Task: estimate the DFT (r2SCAN) result for a dilute Al solute in SrPdSn3 (space group I4mm) (remark: it replaces Sn).
Answer: heat of solution at saturation 0.71 eV and change of volume -9.5 Å³ per solute atom

Q: What does r²SCAN+rVV10 with HSE06 band edges give for aluminum incorporated on the tin sublattice (Al_Sn) in SnBa3TeS4 (space group Cmcm) (remark: further charges may be stable)?
A: The transition level above valence band (0/-1) is 0.52 eV and the transition level below conduction band (0/-1) is 2.24 eV.